Calculated properties

compound; symmetry; system; functional; result; lab value
cesium gold selenide (CsAu₃Se₂); P3̄m1; -; r2SCAN+rVV10; "density ρ 8.33 g/cc; energy above the lowest-energy combination of other phases -1 meV per atom; atomization energy per atom 3.41 eV/atom"; -
Rb₂LaClF₄; P4/mmm; -; r2SCAN; density ρ 4.07 g/cc; -
TiVN2; I41/amd; -; r2SCAN; "density ρ 5.67 g/cc; energy above the lowest-energy combination of other phases 27 meV per atom; atomization energy per atom 6.36 eV/atom; DOS at EF 0.18 per eV per atom"; -
Na2GeO3; Cmc21; -; r2SCAN+U; "density ρ 3.35 g/cc; energy above the lowest-energy combination of other phases -60 meV per atom"; density = 3.31 g/cm³ (orthorhombic)
Cs2OsO2Cl4; I4/mmm; -; r2SCAN+rVV10; "density ρ 4.24 g/cc; energy above the lowest-energy combination of other phases 3 meV per atom; atomization energy per atom 3.92 eV/atom"; -
intermetallic YIr₃; Pm3̄m; -; PBE; "density ρ 16.59 g/cc; atomization energy per atom 6.94 eV/atom; DOS at EF 1.13 per eV per atom"; -
sodium gadolinium mercury oxide (Na₃Gd₃Hg₂O₈); C2/m; -; r2SCAN; "density ρ 7.29 g/cc; energy above the lowest-energy combination of other phases 18 meV per atom; atomization energy per atom 4.76 eV/atom"; -
Rb₂Fe(SO₄)F₂; P2₁/m; -; r2SCAN+U; "density ρ 3.62 g/cc; energy above the lowest-energy combination of other phases 12 meV per atom"; -
Ge₂SeS; R3m; -; r2SCAN+rVV10; "density ρ 4.74 g/cc; energy above the lowest-energy combination of other phases 22 meV per atom; atomization energy per atom 3.72 eV/atom"; -
ReAsTe; Pmn2₁; NM calculation; r2SCAN; "density ρ 10.72 g/cc; atomization energy per atom 4.25 eV/atom"; -
BiSI; Pnma; -; r2SCAN; "density ρ 5.67 g/cc; energy above the lowest-energy combination of other phases 11 meV per atom; atomization energy per atom 2.64 eV/atom"; BiSI (paraelectric phase I, Pnma): density = 6.6 g/cm³
Ag3Au2In5Se10; C2; -; r2SCAN+rVV10; "density ρ 6.39 g/cc; energy above the lowest-energy combination of other phases 42 meV per atom; atomization energy per atom 3.31 eV/atom"; -
magnesium manganese telluride (MgMnTe₂); Imm2; -; r2SCAN+rVV10; "density ρ 5.52 g/cc; energy above the lowest-energy combination of other phases 28 meV per atom; atomization energy per atom 3.34 eV/atom"; -
rhodium telluride (Rh₃Te₄); R3̄m; -; r2SCAN+rVV10; "density ρ 8.61 g/cc; energy above the lowest-energy combination of other phases 56 meV per atom; atomization energy per atom 4.31 eV/atom; DOS at EF 0.52 per eV per atom"; -
barium lanthanum cobalt oxide (Ba₂La₂Co₄O₁₁); P4/mmm; -; r2SCAN; "density ρ 6.70 g/cc; energy above the lowest-energy combination of other phases 43 meV per atom; atomization energy per atom 5.55 eV/atom; DOS at EF 0.30 per eV per atom"; -
potassium silver bromide (KAg₄Br₅); I4̄; -; r2SCAN; "density ρ 4.35 g/cc; energy above the lowest-energy combination of other phases 51 meV per atom; atomization energy per atom 2.61 eV/atom"; -
YAcSeS₂; Pnma; -; r2SCAN+D4; "density ρ 6.01 g/cc; energy above the lowest-energy combination of other phases 12 meV per atom"; -
intermetallic Co₅InGa₄; P4/mmm; -; r2SCAN; "density ρ 9.28 g/cc; energy above the lowest-energy combination of other phases 55 meV per atom; atomization energy per atom 3.84 eV/atom; DOS at EF 0.38 per eV per atom"; -
HfZrBr4; P-6m2; -; r2SCAN+rVV10; "density ρ 6.67 g/cc; energy above the lowest-energy combination of other phases 23 meV per atom; atomization energy per atom 4.52 eV/atom"; -
cesium gallium tin telluride (CsGaSn₂Te₆); P1; -; r2SCAN+rVV10; "density ρ 5.27 g/cc; atomization energy per atom 3.05 eV/atom"; -
InSiI₅; P2₁/m; -; r2SCAN; "density ρ 4.18 g/cc; energy above the lowest-energy combination of other phases 41 meV per atom; atomization energy per atom 2.39 eV/atom"; -
Rb3VS4; I-43m; -; PBE; "density ρ 2.77 g/cc; energy above the lowest-energy combination of other phases 63 meV per atom; atomization energy per atom 3.63 eV/atom"; -
magnesium cobalt oxide (Mg₃CoO₄); I4/mmm; -; r2SCAN+U; "density ρ 4.33 g/cc; energy above the lowest-energy combination of other phases -2 meV per atom"; -
barium cobalt nitride (BaCoN); Cmcm; -; r2SCAN; "density ρ 5.42 g/cc; energy above the lowest-energy combination of other phases 29 meV per atom; atomization energy per atom 4.38 eV/atom"; -
potassium vanadium chloride (KVCl₃); Pnma; -; r2SCAN+rVV10; "density ρ 2.71 g/cc; energy above the lowest-energy combination of other phases -20 meV per atom; atomization energy per atom 3.97 eV/atom"; -
Ti₃B₅C; P6̄2m; -; PBE; "density ρ 4.62 g/cc; energy above the lowest-energy combination of other phases 93 meV per atom; atomization energy per atom 6.99 eV/atom; DOS at EF 0.27 per eV per atom"; -
CaAlGeH; P4/nmm; -; r2SCAN+rVV10; "density ρ 3.42 g/cc; energy above the lowest-energy combination of other phases 12 meV per atom; atomization energy per atom 3.64 eV/atom"; -
barium iodide (BaI₂); P4₂/mnm; -; PBE; "density ρ 3.76 g/cc; energy above the lowest-energy combination of other phases 34 meV per atom; atomization energy per atom 3.30 eV/atom"; "BaI2 (C23, Pnma): density = 5.15 g/cm³; BaI2 (Pnma): cohesive energy = 3.55 eV per atom (heats of formation)"
NO₂Br; Cmc2₁; -; r2SCAN+rVV10; "density ρ 2.61 g/cc; energy above the lowest-energy combination of other phases 88 meV per atom; atomization energy per atom 3.08 eV/atom"; -
thallium lutetium fluoride (TlLuF₆); Amm2; -; optB86b-vdW; "density ρ 8.65 g/cc; energy above the lowest-energy combination of other phases 31 meV per atom"; -
Cs2FeO3; C2/c; -; r2SCAN+U; "density ρ 5.27 g/cc; energy above the lowest-energy combination of other phases 46 meV per atom"; -
Rb₂CdSi₄S₁₀; I4̄; -; r2SCAN+rVV10; "density ρ 2.51 g/cc; energy above the lowest-energy combination of other phases 4 meV per atom; atomization energy per atom 4.10 eV/atom"; Rb2CdSi4S10 (orthorhombic): density = 2.634 g/cm³ (single crystal, calculated from X-ray cell)